DFT results

## gaseous Ru(Me-amd)2⁺, cation of: bis(N,N'-dimethylacetamidinato)ruthenium
ωB97M-V//ωB97X-D3(BJ) results
remark: a ground state's spin is unsure
ground-state 2S + 1 value: 2

## neutral loss of TaH4 from rearranged gaseous TaH5⁺ yielding H⁺
ωB97M-V//ωB97X-D3(BJ) results
remark: not checked against measurements
energy change on dissociation at 0 K: 7.56 eV

## RuCp2 adsorbed on Si(111), with one H on each top Si atom, coverage 0.87 per nm², intact
rev-vdW-DF2//r2SCAN+rVV10 results
remark: not checked against measurements
adsorption energy E_ads (negative = exothermic): -0.39 eV

## Ti monovacancy in a-Ti42Si8N50, mean over sites
RPBE on r2SCAN geometries results
remark: not checked against measurements; a learned potential made the glass; other atoms move most in some hops; sites were chosen for an easy hop of the host's atom
activation barrier for an adjacent Ti atom to fill the vacancy: 0.94 eV

## methylated amorphous SiO2 (a model of SiOCH), with 2.8 Si-CH3 and 1.4 OH per nm², reaction O-H* + PCl3 → O-PCl2* + HCl, 1.45 nm² cell, gas at 10 Pa
transition-state theory on rev-vdW-DF2//r2SCAN+rVV10 results
remark: this method missed its lab check on sticking probabilities; one patch of a glass that a learned potential made; the slab may have a lower form
log10 of the net rate per site in s⁻¹ at 150 °C, ignoring competing reactions: -11.3
log10 of the net rate per site in s⁻¹ at 250 °C, ignoring competing reactions: -9.2
log10 of the net rate per site in s⁻¹ at 350 °C, ignoring competing reactions: -7.8
log10 of the net rate per site in s⁻¹ at 450 °C, ignoring competing reactions: -6.7

## gaseous ZnCl(NMe2)
PBE0-D3(BJ) results
permanent dipole moment: 2.12 D
energy of the highest occupied molecular orbital: -6.11 eV
calculated E_LUMO − E_HOMO: 5.18 eV
ZPE: 216.4 kJ/mol
S⦵(298 K): 359 J/(mol K)
strongest infrared absorption peak, harmonic wavenumber: 2963 cm^-1

## the reaction Ni(tmeda)Cl2* + AlH3* → Ni(tmeda)Cl* + AlH3Cl* on Al/Ni-terminated NiAl(110), tmeda: tetramethylethylenediamine
RPBE//rev-vdW-DF2 results
remark: the saddle has no imaginary mode on a rigid slab; further bonds break past the saddle
ETS − EIS, with the reactants adsorbed separately as the initial state: 0.23 eV

## surface-hydroxylated m-ZrO2(-111) (4.5 OH_br/nm²), C atom (in C9H24HfN3; bonded to 2 H, N and C; one of 3 alike) of the adsorbed product of the step O-H* + Hf(NEtMe)4 → O-Hf(NEtMe)3* + HNEtMe, coverage 0.75 per nm²
r2SCAN+rVV10 results
remark: the product may have lower forms
bond length d(C-H): 1.10 Å
bond length d(C-N): 1.47 Å
r(C-C): 1.52 Å
height above the topmost non-hydrogen atom of the adsorbate-free surface: 1.8 Å

## substitutional Ge on the N site (Ge_N) in freestanding monolayer h-BN
rev-vdW-DF2 results
most stable charge state for EF at midgap: 0.00 e

## bare Ru(0001) vs. methylated a-SiO2 as a SiOCH model (2.8 nm⁻² Si-CH3, 1.4 nm⁻² OH), initial uptake of dicarbonyl(cyclopentadienyl)(ethyl)ruthenium after the inhibitor acetic acid (100 Pa; a full layer wherever it stays), precursor at 10 Pa
transition-state theory on r2SCAN+rVV10 (no better than guessing on published processes) results
remark: this method missed its lab check on sticking probabilities; first steps on ideal surfaces, not a film's selectivity; one patch of a glass that a learned potential made; the slab may have a lower form; this approach missed its lab check on selectivity; uptake on Ru(0001) is rough
log10 of the uptake rate ratio of Ru(0001) to SiOCH at 150 °C: -14.3
log10 of the uptake rate ratio of Ru(0001) to SiOCH at 250 °C: -12.8
log10 of the uptake rate ratio of Ru(0001) to SiOCH at 350 °C: -11.7

## adsorbed Zn(C2H5)2 on Mo(110)
detailed balance with unit sticking on optB88-vdW//rev-vdW-DF2 results
remark: the same calculation in rev-vdW-DF2 missed its lab check on binding energies; some starts fell apart, so it may be short-lived
log10 of the thermal desorption rate constant k_des in s⁻¹ at 200 °C: -1.2
log10 of the thermal desorption rate constant k_des in s⁻¹ at 300 °C: 1.9
log10 of the thermal desorption rate constant k_des in s⁻¹ at 400 °C: 4.0

## the gas-phase reaction Mo(OEt)4 → Mo(OH)(OEt)3 + C2H4
transition-state theory on ωB97M-V//PBE0-D3(BJ) results
remark: not checked against measurements
common logarithm of the unimolecular rate coefficient in the high-pressure limit (s⁻¹), 200 °C: -15.0
common logarithm of the unimolecular rate coefficient in the high-pressure limit (s⁻¹), 300 °C: -10.0
common logarithm of the unimolecular rate coefficient in the high-pressure limit (s⁻¹), 400 °C: -6.4

## P-4m2 phase of Si3Ge with tin substituted for 3.12% of its germanium atoms (3.8×10²⁰ dopants per cm³), ordered alloy, periodic array of neutral dopants, at the undoped r2SCAN lattice, site symmetry -42m
DFT (r2SCAN) results
remark: not checked against measurements
mean Sn nearest-neighbour bond length: 2.527 Å
magnitude of the Sn off-centring from the lattice site: 0.00 Å
⟨dNN⟩ of the replaced atom in the pure host: 2.396 Å

## reaction Pt(cyclo[C(CH2)CHCHCHCH])* → Pt* + cyclo[C(CH2)CHCHCHCH]* on Si-terminated PtSi(011) (axes b < a < c)
harmonic transition-state theory on RPBE//rev-vdW-DF2 results
remark: the saddle has no imaginary mode on a rigid slab
log10(kf/s⁻¹) at 200 °C: 7.4
log10(kf/s⁻¹) at 300 °C: 8.4
log10(kf/s⁻¹) at 400 °C: 9.2
log10 of the reverse rate constant in s⁻¹ at 300 °C, per site at unit coverages: 13.1

## gaseous CoH(CO)⁺, quartet, cation of: carbonylhydridocobalt
ωB97X-D3(BJ) results
remark: a ground state's spin is unsure
harmonic wavenumber of normal mode 1 of 6 in order of increasing frequency: 223 cm^-1
harmonic wavenumber of normal mode 2 of 6 in order of increasing frequency: 269 cm^-1
harmonic wavenumber of normal mode 3 of 6 in order of increasing frequency: 273 cm^-1
harmonic wavenumber of normal mode 4 of 6 in order of increasing frequency: 383 cm^-1
harmonic wavenumber of normal mode 5 of 6 in order of increasing frequency: 1950 cm^-1
harmonic wavenumber of normal mode 6 of 6 in order of increasing frequency: 2360 cm^-1

## LaPdGa6 (P4/mmm), r2SCAN structure
LAK + Boltzmann transport with a constant relaxation time results
remark: the same calculation in r2SCAN missed its lab check on Hall coefficients for a constant mean free path; so anisotropic that a polycrystal's value can lie far from the mean
ordinary Hall coefficient R0 at 295 K in a weak field parallel to a (negative for electron-like carriers): 4.13 ×10⁻¹⁰ m³/C
low-field ordinary Hall coeff. (295 K, B ∥ c, n-type negative): 2.36 ×10⁻¹⁰ m³/C
direction-averaged ordinary low-field Hall coefficient RH at 295 K (negative for electrons): 3.54 ×10⁻¹⁰ m³/C